{"compound": "KNaCuAs", "space_group": "Ama2", "method": "PBEsol", "aggregate compressional wave velocity VP [km/s]": 3.460, "polycrystalline shear wave velocity [km/s]": 1.781, "elastic Debye temperature θD [K]": 205.7}
{"compound": "As1 C1 Zr2", "space_group": "R3m", "method": "mBEEF", "electronic density of states near the Fermi level (within about 0.2 eV) [states/eV per atom]": 0.585, "Fermi velocity averaged over the Fermi surface [10⁵ m/s]": 3.651}
{"compound": "S3 Se1 Te2 Zr3", "space_group": "P31m", "method": "rev-vdW-DF2", "V/N [Å³/atom]": 25.9}
{"compound": "N1 Ni3 Pt1", "space_group": "Pm-3m", "method": "OFR2", "formation energy per atom [eV/atom]": -0.08}
{"compound": "Br2 H1 Y1", "space_group": "P6_3/mmc", "system": "biaxially strained by -2.4% in the (0001) plane", "method": "r2SCAN+D3(BJ)", "unit-cell parameter a [Å]": 3.725, "length of lattice vector c [Å]": 14.19, "density ρ [g/cc]": 4.865, "mean distance to the closest neighbouring atom [Å]": 2.523, "shortest bond length from Br to its first coordination sphere [Å]": 2.895, "distance from Br to its farthest first-shell neighbor [Å]": 2.895}
{"compound": "Al2 Se4 Te1", "space_group": "I4/m", "method": "r²SCAN", "electron effective mass [mₑ]": 0.72}
{"compound": "Ba2GeAl", "space_group": "R3m", "method": "HISS", "electronic density of states near the Fermi level (within about 0.2 eV) [states/eV per atom]": 0.576, "Fermi velocity averaged over the Fermi surface [10⁵ m/s]": 3.943}
{"compound": "Co1 Mn2 Ni3", "space_group": "P3m1", "method": "r²SCAN", "V/N [Å³/atom]": 11.6}